DFT results

Within r²SCAN+rVV10, the point defect Fᵢ in tetragonal ordered Mg₀.₅Zn₀.₅Se in P4̄m2 (ordered phase of the alloy) is found to have a dNN(F–Mg) at q = +1 of 1.88 Å and a dNN(F–Mg) at q = 0 of 1.86 Å.
Within RPBE//r²SCAN+rVV10, the etch step (*N)SiF3 + HF(g) + HF(g) → *NH + HF(g) + SiF4(g) (HF breaking the last Si-N back bond, with a second HF as the proton's relay; once the site has reacted with 2 HF; the site also has a dative bond to *NH2) on amorphous Si3N4 with 4.3 NH2 and 4.3 NH per nm² (at the Si that starts bonded to F at 1.61, F at 1.61, F at 1.63, N at 1.73 and N at 2.15 Å, whose 1.73 Å bond breaks, 1.16 nm² cell) (remark: not checked against measurements; one patch of a glass that a learned potential made; one site of one small amorphous model; the surface is metastable, as it has a lower form) is found to have a co-adsorption energy of the two reactant molecules (negative if bound) of -0.79 eV.
an extra Cl atom in amorphous TiN (mean over cells, without zero-point energy) was studied in PBEsol on rescaled r²SCAN geometries (remark: not checked against measurements; the glass itself settled at a site, which makes this unsure; a most stable site has a host atom moved to another place, and a lower one may have been missed; a site's energy may be too low, if the glass itself settled; a learned potential made the glass), where its dissolution energy per atom from gaseous Cl₂ at the most stable site equals -1.91 eV.
Within r2SCAN, an O atom (bonded to 1 Ga and 3 Zn; 2.57 Å from the defect) at an O vacancy with one H 2.5 Å away (charge -1; as H on metal; the missing O was bonded to 1 Ga and 3 Zn; the metals nearest to the vacant site are Ga at 1.6 Å, Zn at 1.6 Å, Zn at 1.7 Å, Zn at 2.5 Å and Ga at 3.2 Å) in amorphous Ga-Zn-O with Ga:Zn = 1:5 (remark: such values missed their lab check; a learned potential made the glass; metals trap two of the electrons, and in HSE06 such forms are almost never as stable as charge +1) is found to have a ¹⁷O quadrupole coupling constant (C_Q) of 4.51 MHz and an asymmetry ηQ of the quadrupole coupling tensor of 0.32.